Computed values

1. tetragonal Ti8MnFe5Pd2 in I4/mmm: SevenNet-0 (machine-learned potential) formation energy -0.49 eV per atom
2. monoclinic Ir3Se2Te4 in C2/m: LAK (remark: doubtful: it includes the strain energy of another functional's geometry) formation energy -0.35 eV per atom
3. orthorhombic Zr2ZnO in Cmcm: r2SCAN meta-GGA formation energy -1.49 eV per atom
4. triclinic KHSeO3 in P-1: r2SCAN+D4 formation energy -1.32 eV per atom [experimental value: KHSeO3 (phase not stated): formation enthalpy -773.49 kJ/mol (polycrystal, 298.15 K, solution calorimetry)]
5. tetragonal NbTe4 in P4/mcc: r2SCAN meta-GGA formation energy -0.36 eV per atom
6. monoclinic Cs2KAu3C6 in C2/m: GAM formation energy 0.16 eV per atom
7. trigonal InSnBi in P3m1: DFT-LDA (remark: doubtful: it includes the strain energy of another functional's geometry) formation energy 0.06 eV per atom
8. orthorhombic CoPd5HfGe4 in Amm2: DFT (PBEsol) formation energy -0.54 eV per atom
9. ThSi2-type YSi2 in I4_1/amd: PET-OMAD-S (machine-learned potential) formation energy -0.62 eV per atom
10. cubic Li8SO3 in Pm-3m: AM05 formation energy -1.55 eV per atom
11. orthorhombic ZrTi2Co3Cu6 in Fmmm: SevenNet-l3i5 (machine-learned potential) formation energy -0.15 eV per atom
12. triclinic TeSeF in P-1: SevenNet-0+D3(BJ) (machine-learned potential) (remark: doubtful: it relaxed to a cell whose proportions differ from the given one's by over 8%) formation energy -0.78 eV per atom
13. orthorhombic TaMoS2Se2 in Pmc2_1: PET-MAD-S 1.6 (machine-learned potential) (remark: doubtful: it includes the strain energy of another functional's geometry) formation energy -0.98 eV per atom
14. monoclinic Pd2Ag5 in C2/c: r2SCAN meta-GGA formation energy -0.06 eV per atom
15. monoclinic Ta5WC6 in C2/m: optPBE-vdW (remark: doubtful: it includes the strain energy of another functional's geometry) formation energy -0.52 eV per atom
16. monoclinic SrCu3Ge2 in C2/m: DFT (PBEsol) formation energy -0.29 eV per atom
17. Ag3AuSn2S4Te2 in P1: r2SCAN meta-GGA (remark: doubtful: it includes the strain energy of another functional's geometry) formation energy -0.22 eV per atom
18. monoclinic Ta2Mo3S10 in Cm: rev-vdW-DF2 (remark: doubtful: it includes the strain energy of another functional's geometry) formation energy -1.18 eV per atom
19. tetragonal Cs2ReFBr5 in I4mm: HSE06 hybrid DFT (remark: not the ground state) formation energy -1.50 eV per atom
20. orthorhombic NbV4Ru in Amm2: OFR2 (remark: doubtful: it includes the strain energy of another functional's geometry) formation energy -0.17 eV per atom
21. trigonal ordered In0.25Al0.75P0.5Sb0.5 in P3m1: r2SCAN+D3(BJ)+SOC (remark: doubtful: it includes the strain energy of another functional's geometry) formation energy -0.32 eV per atom
22. trigonal Mg3RhAg2 in P-3m1: r2SCAN+D3(BJ)-ATM formation energy -0.31 eV per atom
23. orthorhombic PdNi5Te4Se4 in Imm2: DFT (PBEsol) formation energy -0.28 eV per atom
24. rhombohedral Ca3CoMnO6 in R-3c: r2SCAN meta-GGA formation energy -2.60 eV per atom